Compound & Case & Theory & Remark & Result \\
\hline
amorphous In-Zn mixed oxide with a molar In-to-Zn ratio of 1:2 & Zn atom (bonded to 4 O at 1.95 to 2.03 Å) (the higher in coupling of 2 such), defect-free, quenched sample 6 & r2SCAN with semicore states & such values missed their lab check; a learned potential made the glass & quadrupole coupling C_Q of ⁶⁷Zn 16.3 MHz \\
amorphous In-Ga-Zn-O (In:Ga:Zn = 1:3:6) & Zn atom (bonded to 3 O at 1.84 to 1.93 Å), defect-free, quenched sample 8 & r2SCAN with semicore states & such values missed their lab check; a learned potential made the glass & quadrupole coupling C_Q of ⁶⁷Zn 54.2 MHz \\
amorphous Ga-Zn mixed oxide with a molar Ga-to-Zn ratio of 1:5 & Zn atom (bonded to 3 O; to 5 O without the defect; 3.62 Å from the defect) at an O vacancy (charge +2; the missing O was bonded to 2 Ga and 1 Zn; nearest metals Zn at 2.3 Å, Ga at 2.9 Å, Ga at 2.9 Å, Zn at 3.0 Å and Zn at 3.2 Å) & r²SCAN & such values missed their lab check; a learned potential made the glass; includes a lasting rearrangement of the glass; the sign means little, as η is near 1 & quadrupole coupling C_Q of ⁶⁷Zn -47.6 MHz; field-gradient asymmetry η 0.93 \\
amorphous In-Zn oxide (In:Zn = 1:3) & Zn atom (bonded to 4 O at 1.93 to 2.02 Å), defect-free, quenched sample 5 & r2SCAN with semicore states & such values missed their lab check; a learned potential made the glass & quadrupole coupling C_Q of ⁶⁷Zn 30.2 MHz \\
amorphous Ga-Zn mixed oxide with a molar Ga-to-Zn ratio of 1:1 & Zn atom (bonded to 5 O at 1.92 to 2.36 Å), defect-free, quenched sample 4 & r2SCAN with semicore states & such values missed their lab check; a learned potential made the glass & quadrupole coupling C_Q of ⁶⁷Zn 16.5 MHz \\
amorphous Ga-Zn mixed oxide with a molar Ga-to-Zn ratio of 2:1 & Zn atom (bonded to 4 O; 2.83 Å from the defect) at an O vacancy with one H 2.0 Å away (charge -1; as H on metal; the missing O was bonded to 2 Ga and 2 Zn; the metals nearest to the vacant site are Ga at 1.5 Å, Zn at 1.6 Å, Ga at 2.0 Å, Zn at 2.7 Å and Zn at 2.8 Å) & HSE06 on r2SCAN geometries & such values missed their lab check; a learned potential made the glass; metals trap two of the electrons & quadrupole coupling C_Q of ⁶⁷Zn 23.3 MHz \\